{"compound": "β-zirconium nitride iodide", "method": "DFT (LDA)", "calculated minimum direct band gap [eV]": 1.691}